cubic Lu10Mn13C18 in I-43m, cubic, double counting: fixed, kelvin: 600 by PBEsol+DMFT at 600 K with a fixed double counting, paramagnetic => Eg (DMFT, paramagnetic) 0.0 eV, largest screened local moment along one axis from paramagnetic DMFT 3.9 Bohr magnetons, largest DMFT instantaneous local moment m_inst along the spin quantisation axis 3.99 Bohr magnetons
GdMgPd2 in Fm-3m by GGA-PBE => atomic volume 19.7 Å³/atom